First-principles data

Formula	Space group	System	Theory	Result
In<sub>4</sub>BN<sub>3</sub>As<sub>2</sub>	R3m, #160	-	DFT-PBE	density of states within about 0.2 eV of the Fermi level 0.195 states/eV per atom
HfZrB2	P4/mmm	on the lattice of HfZrC2	DFT-PBE	density of states within about 0.2 eV of the Fermi level 0.509 states/eV per atom; mean Fermi velocity 6.937 10⁵ m/s
AuCu	P-6m2, #187	-	PBE+D3(BJ)	density of states within about 0.2 eV of the Fermi level 0.312 states/eV per atom; mean Fermi velocity 10.90 10⁵ m/s
barium monosilicide	Cmcm, #63	-	DFT-r2SCAN	density of states within about 0.2 eV of the Fermi level 0.254 states/eV per atom; mean Fermi velocity 3.223 10⁵ m/s